- trigonal GeGaSbSe (P3m1, No. 156): HSE06+D3(BJ) heat of formation -0.24 eV per atom
- ZnFeSb (P4/nmm), on the lattice of CuFeSb: PBEsol+SOC calculated energy band gap 0.00 eV
- Ru4Ni2AlGa5 (I4mm): vdW-DF density of states within about 0.4 eV of the Fermi energy 0.563 states/eV per atom
- orthorhombic ZrVAs (Fmmm, No. 69): PET-MAD-S 1.6 (machine-learned potential) highest zone-center phonon frequency of the computed cell 286.7 1/cm
- orthorhombic ordered Ba2Sb0.25As0.75 (Amm2, No. 38): r2SCAN density of states within about 0.4 eV of the Fermi energy 0.559 states/eV per atom, highest zone-center phonon frequency of the computed cell 130.8 1/cm, ΔE_mix vs. I4/mmm Ba2As and I4/mmm Ba2Sb 8.186 meV/atom
- Cu3Au-type Mn3Pt, under uniaxial strain of +1.2% in the [110] direction: HSE06 net magnetization 3.30 μ_B/atom
- orthorhombic ordered Cd0.5Mg0.5S0.75Se0.25 (Amm2, No. 38): r2SCAN reciprocal of the direction-averaged inverse hole effective mass 0.524 m0
- KInGe2O6 (C2/c): LDA volume per atom 13.0 Å³ per atom
- trigonal In4Bi (P-3m1, No. 164): OFR2 density of states within about 0.2 eV of the Fermi energy 0.433 states/eV per atom
- Tl2PBi (I-42d): r2SCAN density ρ 7.979 g/cm³, mean NN distance 2.728 Å, unit-cell parameter a 6.506 Å, length of lattice vector c 12.76 Å, average distance between Tl and its 4 nearest neighbours 2.808 Å
- SrAgPO4 (I-4): HSE06 calculated direct gap E_g,dir 4.440 eV
- monoclinic Cu2HgTiSSe3 (Cm, No. 8): PBEsol lowest zone-center optical phonon frequency (negative if imaginary) 33.36 1/cm
- tetragonal Ba5Ca (P4/mmm, No. 123): HISS calculated energy band gap 0.00 eV
- trigonal TlNaCu2Se2 (P-3m1, No. 164): r2SCAN heat of formation -0.54 eV per atom
- rhombohedral ZrTi2Se6 (R-3, No. 148), biaxial ε_∥ = +1.5%, (0001) plane: rVV10 (remark: without LO-TO splitting) top zone-centre optical mode 253 1/cm
- orthorhombic ordered CaAuAs0.25P0.75 (Imm2, No. 44): r2SCAN bulk modulus B 75 GPa